Compound; Space group; System; Theory; Result
Al7N2P5; R3m; on the lattice of Ga7N2P5; DFT-r2SCAN; "mean distance to the nearest neighbour 2.174 Å; mean distance from the Al site to its first shell of neighbours 2.251 Å"
zinc-blende SnGe; -; -2.25% biaxial strain in the (110) plane, other dimensions held; DFT-r2SCAN; "mean distance to the nearest neighbour 2.606 Å; shortest distance from Ge to its first shell of neighbours 2.606 Å; longest distance from Ge to its first shell of neighbours 2.621 Å"
TaNbCo6; Fm-3m; +3% biaxial strain in the (110) plane, other dimensions held; DFT-r2SCAN; "mean distance to the nearest neighbour 2.546 Å; shortest distance from Nb to its first shell of neighbours 2.546 Å; longest distance from Nb to its first shell of neighbours 2.623 Å"
ScGa2N3; Immm, orthorhombic; on the lattice of ScIn2N3; DFT-r2SCAN; "mean distance to the nearest neighbour 2.244 Å; mean distance from the Ga site to its 6 nearest neighbours 2.289 Å"
LaAgCdAs2; P3m1, trigonal; on the lattice of LaAgCdP2; DFT-HSE06; "mean distance to the nearest neighbour 2.713 Å; mean distance from the As site to its 7 nearest neighbours 2.812 Å"
HfMnAu4; C2/m; +1.5% shear strain between [010] and [100]; DFT-r2SCAN; "mean distance to the nearest neighbour 2.822 Å; shortest distance from Mn to its first shell of neighbours 2.802 Å; longest distance from Mn to its first shell of neighbours 2.943 Å"
TiCoIrAl; Pmmm, orthorhombic; on the lattice of TiCoNiAl; DFT-PBEsol; "mean distance to the nearest neighbour 2.481 Å; mean distance from the Ir site to its 14 nearest neighbours 2.677 Å"
HfNb3Si2C6; P3m1; on the lattice of HfTi3Si2C6; DFT-r2SCAN; "mean distance to the nearest neighbour 1.960 Å; mean distance from the Nb site to its 4 nearest neighbours 2.047 Å"
LiScPb2O6; R3; +1.6% uniaxial strain along [11-20], other dimensions held; DFT-r2SCAN; "mean distance to the nearest neighbour 2.098 Å; shortest distance from Li to its first shell of neighbours 2.099 Å; longest distance from Li to its first shell of neighbours 2.410 Å"
ScRh2Ni; P4/mmm; on the lattice of ScRh2Pt; DFT-r2SCAN; "mean distance to the nearest neighbour 2.766 Å; mean distance from the Ni site to its 12 nearest neighbours 2.773 Å"
MnZn12; Im-3; on the lattice of MnAl12; DFT-PBEsol; "mean distance to the nearest neighbour 2.663 Å; mean distance from the Zn site to its 11 nearest neighbours 2.769 Å"
NbNiAl2; Pmmn, orthorhombic; on the lattice of NbNiCu2; DFT-r2SCAN; "mean distance to the nearest neighbour 2.357 Å; mean distance from the Al site to its 12 nearest neighbours 2.619 Å"
Sr4N2ClI; R-3m; on the lattice of Ca4N2ClI; DFT-r2SCAN; "mean distance to the nearest neighbour 2.653 Å; mean distance from the Sr site to its 3 nearest neighbours 2.516 Å"
LaNiSi2; R-3m, rhombohedral; on the lattice of SrNiSi2; DFT-r2SCAN; "mean distance to the nearest neighbour 2.552 Å; mean distance from the La site to its 20 nearest neighbours 3.563 Å"
fcc Au; -; -1.5% uniaxial strain along [001]; DFT-r2SCAN; "mean distance to the nearest neighbour 2.905 Å; shortest distance from Au to its first shell of neighbours 2.905 Å; longest distance from Au to its first shell of neighbours 2.938 Å"
AuIn3As2Te2; P-4m2, tetragonal; on the lattice of AgIn3As2Te2; DFT-r2SCAN; "mean distance to the nearest neighbour 2.695 Å; mean distance from the Au site to its 4 nearest neighbours 2.734 Å"